Calculated properties

PbPSe3, 2D form by DFT (LDA) -> computed lowest direct band-gap energy E_dir 1.678 eV